InGa2As2Sb (Imm2)
functional: MACE-MPA-0 (machine-learned potential)
shear modulus (VRH average): 23.47 GPa
E_Hill: 60.67 GPa
Poisson's ratio (Voigt–Reuss–Hill average): 0.293
Vickers hardness (empirical model): 3.544 GPa
polycrystalline longitudinal sound velocity: 3.897 km s⁻¹
S-wave velocity of the polycrystalline material: 2.110 km s⁻¹

Nb6Mo5Ru (Immm), (001) surface, 13.5 Å film
functional: HISS
remark: doubtful: it includes the strain energy of another functional's geometry
surface energy: 3.20 J/m^2

Pb2CdSe2Te (Immm)
functional: PBEsol
volume: 27.8 Å3/atom

Cd7S5Se2 (I-4m2), neutral Cd-site vacancy (site 1 of 4), supercell of 28 atoms
functional: GAM
total spin magnetic moment of the cell: 1.96 μ_B
highest spin magnetic moment among all atomic sites: 0.266 μ_B